Calculated properties

r2SCAN+rVV10 predicts that Bi2Se2S in Pnma has an exfoliation energy without relaxing the layer of 41.1 meV/Å², a layer spacing in the crystal of 5.83 Å and a shortest contact between layers of 3.42 Å. r2SCAN+rVV10 predicts that triclinic SrC4O4·3H2O in P-1 has an exfoliation energy without relaxing the layer of 59.7 meV/Å², a layer spacing in the crystal of 6.14 Å and a shortest contact between layers of 1.75 Å. r2SCAN+rVV10 predicts that monoclinic C14H10Cl2Cu2N4 in P21/c has an exfoliation energy without relaxing the layer of 35.1 meV/Å², a layer spacing in the crystal of 5.85 Å and a shortest contact between layers of 2.38 Å. r2SCAN+rVV10 gives monoclinic YPbNaO3 in P21/m an exfoliation energy without relaxing the layer of 64.1 meV/Å², a layer spacing in the crystal of 8.52 Å and a shortest contact between layers of 2.82 Å.